When the (10-10) surface of moncheite (platinum ditelluride) (10.5 Å thick film) is calculated with PBE (remark: doubtful: it includes the strain energy of another functional's geometry), the surface energy per unit area is 0.45 J/m^2.

We ran PBE on a (100)-oriented Al9NbTa2 surface (C2/m, No. 12) (6.8 Å thick film) (remark: doubtful: it includes the strain energy of another functional's geometry) and found that its surface energy per unit area is 1.76 J/m^2.

When the (100) surface of orthorhombic TiNiSi (Pnma) (6.1 Å film) is calculated with r2SCAN (remark: doubtful: it includes the strain energy of another functional's geometry), the surface energy per unit area is 2.78 J/m^2.

We ran LDA on the (001) surface of Cs3HF2 (Immm) (19.2 Å film) and found that its surface energy per unit area is 0.43 J/m^2.

We ran PBEsol on a (100)-oriented MoWSi4 surface (C2/m, No. 12) (11.7 Å thick film) and found that its surface energy per unit area is 2.72 J/m^2.

We ran RPBE on a (11-20)-oriented Mg3Hg2S4Se surface (R3m, No. 160) (8.2 Å thick film) and found that its surface energy per unit area is 0.32 J/m^2.

We ran PBE on the (11-20) surface of δ-WN (P-6m2) (8.6 Å film) and found that its surface energy per unit area is 1.67 J/m^2.

When the (100) surface of C54 TiGe2 (Fddd) (6.2 Å film) is calculated with LDA (remark: doubtful: it includes the strain energy of another functional's geometry), the surface energy per unit area is 1.92 J/m^2.

We ran PET-OMat-S+D3(BJ) (machine-learned potential) on a (100)-oriented CaSrH4 surface (Pmn21, No. 31) (7.5 Å thick film) and found that its surface energy per unit area is 0.78 J/m^2.

When a (11-20)-oriented Zn2HgCdS4 surface (P3m1, No. 156) (9.8 Å thick film) is calculated with PBEsol, the surface energy per unit area is 0.31 J/m^2.

When a (010)-oriented PtCo2Fe surface (C2/m, No. 12) (7.7 Å thick film) is calculated with r2SCAN (remark: doubtful: it includes the strain energy of another functional's geometry), the surface energy per unit area is 2.22 J/m^2.

We ran WC on a (001)-oriented orthorhombic chromium monoboride surface (5.8 Å thick film) (remark: doubtful: it includes the strain energy of another functional's geometry) and found that its surface energy per unit area is 4.35 J/m^2.